Calculated properties

We ran SevenNet-l3i5 (machine-learned potential) on TlGaSb2 in P-4m2, No. 115 (remark: without LO-TO splitting) and found that its top zone-centre optical mode is 179 1/cm.